amorphous HfO₂ capacitor with TaN(001) electrodes and 4.8 excess O atoms per nm², Ta atom (bonded to 2 O at 2.01 to 2.02 Å and 4 N at 2.11 to 2.38 Å; bonded to the added O; in the electrode's outer plane) at interstitial O (1.9 Å into the amorphous HfO2 from the electrode's outer plane) in a stack
functional: LAK ΔSCF on r²SCAN geometries
remark: atoms' shifts narrowly missed their lab check; one small model of the interface; the stack has a lower, rebuilt form; includes a wider rearrangement of the stack
Ta 4f binding-energy shift from gaseous TaF₅ (Fermi-level reference for the solid, vacuum-level reference for the gas): -11.40 eV
Ta 4f binding energy shift with respect to the average peak position within the electrode without the defect: 0.38 eV